Simulation summary

When FeSn2V3P6O24 (P1, triclinic) is calculated with r2SCAN+U, the volume is 13 Å³/atom. We ran r2SCAN on GaZnCa2 (P4/mmm, tetragonal) and found that its volume is 24 Å³/atom.